Calculated properties

Task: estimate the vdW-DF-cx result for Ta8NiPt3 (P422).
Answer: density of electronic states g(E) within roughly 0.4 eV on either side of the Fermi level 0.789 states/eV per atom and enthalpy of mixing ΔH_mix from the I4/mcm end members Ta2Ni and Ta2Pt -0.926 meV atom⁻¹

Task: estimate the MACE-MPA-0 (machine-learned potential) result for Sc5PtNi4 (110) (P4/mmm) (8.9 Å slab).
Answer: surface energy γ 1.1 J m⁻²